Computed values

Task: estimate the optB88-vdW result for AlGa2SbO7 in Cm.
Answer: electron band mass 0.34 m0

Q: What does r²SCAN+D4 give for BaCdOSe in P6_3mc, No. 186?
A: The electron band mass is 0.22 m0.

Q: What does DFT-r2SCAN give for LaTaN2O in Ima2?
A: The electron band mass is 0.44 m0.

Task: estimate the DFT-r2SCAN result for Ba2MgS2Br2 in I4/mmm.
Answer: electron band mass 0.76 m0

Task: estimate the r²SCAN+D4 result for LiSr2AgAs2 in P-6m2, No. 187.
Answer: electron band mass 0.07 m0

Q: What does r²SCAN+D3(BJ) give for Ag2HfBr6 in P-31m, No. 162 (remark: doubtful)?
A: The electron band mass is 0.92 m0.

Q: What does DFT-PBEsol give for HgZnCd2SSe3 in Cm, No. 8 (remark: doubtful: the gap is so narrow that the bands may be inverted)?
A: The electron band mass is 0.04 m0.

Task: estimate the DFT-PBEsol result for AlWN3 in Ama2.
Answer: electron band mass 0.89 m0

Task: estimate the DFT-PBEsol result for ZnCd2HgS3Se in Pm, No. 6.
Answer: electron band mass 0.06 m0

Task: estimate the HISS result for Fr2Cs3NaH6 in Cm.
Answer: electron band mass 0.45 m0

Task: estimate the DFT-r2SCAN result for Sr2IBr3 in P-4m2, No. 115 (remark: doubtful).
Answer: electron band mass 0.41 m0

Task: estimate the HISS result for Lu4Al3N7 in R3m, No. 160.
Answer: electron band mass 0.34 m0